First-principles data

Crystal & Space group & Case & Theory & Result \\
\hline
α-aluminium oxide & R-3c, No. 167 & Si-La pair (Si$_\text{Al}$–La$_\text{Al}$), charge -1, C1 symmetry, atom: the defect's Si, with 3 O as neighbours & RPBE at r²SCAN's lattice & single-atom (Einstein) wavenumber (stiffest axis, with all other atoms held) 579 cm-1 \\
wurtzite AlN & P63mc & C on N's site next to C on N's site, charge +3, Cs symmetry, atom: one of the defect's two C, with 1 C and 4 Al as neighbours & DFT-r2SCAN & single-atom (Einstein) wavenumber (stiffest axis, with all other atoms held) 1017 cm-1; single-atom (Einstein) wavenumber (middle axis, with all other atoms held) 649 cm-1; single-atom (Einstein) wavenumber (softest axis, with all other atoms held) 375 cm-1 \\